RbKMoCl4Br2 in C2 was studied in DFT (PBEsol) (remark: doubtful: the cell and its end members may not have kept one structure), where its energy of mixing from K2MoCl4Br2 and Rb2MoCl4Br2 in the C2/m structure equals 1.438 meV/atom.